DFT results

| Formula | Space group | System | Functional | Shortest Pb–Te bond length, q = -1 [angstrom] | Magnitude of the Pb displacement from its lattice site for defect charge -1 [angstrom] |
|---|---|---|---|---|---|
| monoclinic BiSbTe3 | P2/m, No. 10 | lead on the antimony site, an ordered alloy | DD-RSH-CAM | 3.15 | 0.06 |